LDA gives NbTiMoCo in P4mm (remark: doubtful: it includes the strain energy of another functional's geometry) a formation energy of -0.20 eV/atom.
PBEsol predicts that CrCo6Sn in P4/mmm (remark: doubtful) has a formation energy of 0.05 eV/atom.
PET-OMat-S (machine-learned potential) predicts that Lu3Fe2Co6Ni in R-3m has a formation energy of -0.26 eV/atom.
HSE06 gives Sn2HfSSe5 in P3m1 (remark: doubtful: it includes the strain energy of another functional's geometry) a formation energy of -0.80 eV/atom.